With LAK on r2SCAN geometries, we obtain for an In atom (bonded to 5 O; 3.93 Å from the defect) at an O vacancy holding two H (charge 0; as two H on metals; the missing O was bonded to 2 In, 1 Ga and 1 Zn; nearest metals Zn at 2.0 Å, Ga at 2.4 Å, In at 2.5 Å, In at 2.5 Å and Ga at 3.3 Å) in InGaZnO4 (amorphous, low density, 4.75 g/cm³) (remark: such values missed their lab check, which had only other elements; a learned potential made the glass; the sign means little, as η is near 1) a quadrupole coupling C_Q of ¹¹⁵In of 252 MHz.